Computed values

DFT-PBEsol run on (001) Li surface [Fm-3m], 15.1 Å thick film finished: density of states within about 0.2 eV of the Fermi level = 0.515 states/eV per atom
DFT-PBEsol run on Ba2HfZrO6 [P4/mmm] finished: volume = 15 Å³ per atom